First-principles data

| formula | space group | case | method | Li vacancy migration barrier along the lowest-energy path [eV] |
|---|---|---|---|---|
| Li3WO5H | P-1, No. 2 | ion: Li, by: vacancy, directions: 1 | r2SCAN (on a learned potential's structures, which DFT didn't relax again where its forces were small, with any size correction from that potential's own relaxations) | 0.54 |